First-principles data

| compound | symmetry | case | method | strain energy per atom [meV/atom] | mean biaxial stress (tension positive) [GPa] |
|---|---|---|---|---|---|
| H₂PbAlO₂F₃ | No. 2 | +2.4% biaxial strain in the (001) plane, other dimensions held | GGA-PBE | 3.762 | 2.100 |